| Compound | Space group | Method | Plasma energy ħω_p [eV] | Fermi velocity vF (rms) [×10⁵ m/s] | ρλ [×10⁻¹⁶ Ω m²] | Minimum unscreened plasma frequency [eV] | Maximum plasma frequency [eV] | Resistivity scaling figure of merit ρλ for the best axis [×10⁻¹⁶ Ω m²] |
|---|---|---|---|---|---|---|---|---|
| La4ZnAl | C2/m | r2SCAN meta-GGA | 3.58 | 4.52 | 18.4 | 3.00 | 3.89 | 15.7 |
| LaPt3Si | P4mm | r2SCAN meta-GGA | 4.45 | 4.79 | 13.6 | 3.99 | 5.25 | 11.0 |
| La4BiTe3 | I4/mmm | r2SCAN+rVV10 | 4.15 | 6.24 | 18.4 | 3.73 | 4.35 | 17.0 |
| Ni4PtCu15 | P4/mmm | r2SCAN meta-GGA | 5.54 | 5.40 | 9.39 | 5.43 | 5.60 | 9.21 |